amorphous ternary oxide containing indium and zinc in a mole ratio of 1 to 5, O atom (bonded to 1 In and 3 Zn; 2.69 Å from the defect) at interstitial H (charge -1; as H on metal; nearest metals Zn at 1.6 Å, In at 1.9 Å, Zn at 2.2 Å, Zn at 3.1 Å and In at 3.2 Å) by r²SCAN (remark: such values missed their lab check; a learned potential made the glass; usually not the lowest form at this charge; includes a lasting rearrangement of the glass) -> ¹⁷O C_Q -2.27 MHz, asymmetry parameter η of the electric field gradient tensor 0.39
amorphous ternary oxide containing gallium and zinc in a mole ratio of 5 to 1, O atom (bonded to 2 Ga and 2 Zn; 3.52 Å from the defect) at interstitial H (charge -1; as a hydroxyl; nearest metals Ga at 2.4 Å, Ga at 2.5 Å, Ga at 2.6 Å, Ga at 2.6 Å and Ga at 2.9 Å) by r²SCAN (remark: such values missed their lab check; a learned potential made the glass; metals trap two of the electrons; includes a lasting rearrangement of the glass) -> ¹⁷O C_Q 2.57 MHz, asymmetry parameter η of the electric field gradient tensor 0.89